{"compound": "product complex (PC) for the ligand exchange RhH2Cl(g) + SiH4(g) → RhH3(g) + SiH3Cl(g)", "system": "spin multiplicity 1", "method": "ωB97X-D3(BJ)", "entropy at 298 K and 1 bar relative to the separated reactants [J/(mol K)]": -150.1, "Rh-Si distance (additional bond between the two reactants) [Å]": 2.27, "Rh-Si Mayer bond order (additional bond between the two reactants)": 0.73, "Rh-H distance (additional bond between the two reactants) [Å]": 1.89, "Rh-H Mayer bond order (additional bond between the two reactants)": 0.26, "total Hirshfeld charge on the first reactant's atoms [e]": -0.10}
{"compound": "reactant complex of the gas-phase abstraction Cu(Me-amd) + CH3 → Cu(CH3NC(CH2)NCH3) + CH4", "system": "doublet; Me-amd: N,N'-dimethylacetamidinate", "method": "ωB97X-D3(BJ)", "entropy at 298 K and 1 bar relative to the separated reactants [J/(mol K)]": -146.3, "Cu-C distance (additional bond between the two reactants) [Å]": 1.92, "Cu-C Mayer bond order (additional bond between the two reactants)": 1.02, "total Hirshfeld charge on the first reactant's atoms [e]": 0.32, "net spin population on the first reactant's atoms": 0.92}
{"compound": "prereaction complex for gas-phase formation of MoH(CH3O)Br4 from MoBr4 and CH3OH by oxidative addition (OA)", "system": "total spin 1", "method": "ωB97X-D3(BJ)", "entropy at 298 K and 1 bar relative to the separated reactants [J/(mol K)]": -143.7, "total Hirshfeld charge on the first reactant's atoms [e]": -0.18, "net spin population on the first reactant's atoms": 1.96}
{"compound": "the reactant complex of the gas-phase abstraction Sn(N(CH3)2)4 + OH → Sn(CH3NCH2)(N(CH3)2)3 + H2O", "system": "doublet", "method": "ωB97X-D3(BJ)", "entropy at 298 K and 1 bar relative to the separated reactants [J/(mol K)]": -120.7, "Sn-O distance (additional bond between the two reactants) [Å]": 1.98, "Sn-O Mayer bond order (additional bond between the two reactants)": 0.97, "total Hirshfeld charge on the first reactant's atoms [e]": 0.26, "net spin population on the first reactant's atoms": 1.00}
{"compound": "product complex of the gas-phase ligand exchange Ni(CH2CHCH2)Cp + SiH(CH3)3 → NiHCp + Si(CH2CHCH2)(CH3)3", "system": "spin multiplicity 1", "method": "ωB97X-D3(BJ)", "entropy at 298 K and 1 bar relative to the separated reactants [J/(mol K)]": -168.9, "total Hirshfeld charge on the first reactant's atoms [e]": -0.03}
{"compound": "reactant complex of the gas-phase protolysis Al(CH3CH(CH3)O)(CH3)F + HF → Al(CH3CH(CH3)O)F2 + CH4", "system": "spin multiplicity 1", "method": "ωB97X-D3(BJ)", "entropy at 298 K and 1 bar relative to the separated reactants [J/(mol K)]": -129.7, "total Hirshfeld charge on the first reactant's atoms [e]": -0.14}
{"compound": "the product complex of the gas-phase ligand exchange Hf(N(CH3)2)4 + AlCl3 → Hf(N(CH3)2)3Cl + Al(N(CH3)2)Cl2", "system": "singlet", "method": "ωB97X-D3(BJ)", "entropy at 298 K and 1 bar relative to the separated reactants [J/(mol K)]": -223.5, "N-Al distance (additional bond between the two reactants) [Å]": 1.90, "N-Al Mayer bond order (additional bond between the two reactants)": 0.70, "total Hirshfeld charge on the first reactant's atoms [e]": 0.32}
{"compound": "intermediate of the gas-phase protolysis TaI5 + (CH3)2NNH2 → Ta(CH3N(CH3)NH)I4 + HI", "system": "singlet state, with the old H-N and the new Ta-N as its only reacting bonds", "method": "ωB97X-D3(BJ)", "entropy at 298 K and 1 bar relative to the separated reactants [J/(mol K)]": -184.1, "total Hirshfeld charge on the first reactant's atoms [e]": -0.37}
{"compound": "reactant complex (RC) for ZrF4 + HN(CH3)2 → Zr(N(CH3)2)F3 + HF (protolysis, gas phase)", "system": "spin multiplicity 1", "method": "ωB97X-D3(BJ)", "entropy at 298 K and 1 bar relative to the separated reactants [J/(mol K)]": -154.4, "total Hirshfeld charge on the first reactant's atoms [e]": -0.27}
{"compound": "reactant complex (RC) for the abstraction CrO2Cl2(g) + SiCl3(g) → CrO2Cl(g) + SiCl4(g)", "system": "doublet spin state", "method": "ωB97X-D3(BJ)", "entropy at 298 K and 1 bar relative to the separated reactants [J/(mol K)]": -141.9, "total Hirshfeld charge on the first reactant's atoms [e]": -0.04, "net spin population on the first reactant's atoms": 0.01}
{"compound": "prereaction complex for the ligand exchange TaH(CH3)2Cl2(g) + AlH3(g) → TaH2(CH3)Cl2(g) + AlH2(CH3)(g)", "system": "spin multiplicity 1", "method": "ωB97X-D3(BJ)", "entropy at 298 K and 1 bar relative to the separated reactants [J/(mol K)]": -155.5, "Ta-Al distance (additional bond between the two reactants) [Å]": 2.85, "Ta-Al Mayer bond order (additional bond between the two reactants)": 0.41, "H-Al distance (additional bond between the two reactants) [Å]": 1.71, "H-Al Mayer bond order (additional bond between the two reactants)": 0.40, "total Hirshfeld charge on the first reactant's atoms [e]": 0.05}
{"compound": "product complex of the gas-phase protolysis Nb((CH3)3CN)(N(CH3)2)3 + (CH3)2NNH2 → Nb(CH3N(CH3)NH)((CH3)3CN)(N(CH3)2)2 + HN(CH3)2", "system": "spin multiplicity 1", "method": "ωB97X-D3(BJ)", "entropy at 298 K and 1 bar relative to the separated reactants [J/(mol K)]": -199.6, "total Hirshfeld charge on the first reactant's atoms [e]": 0.12}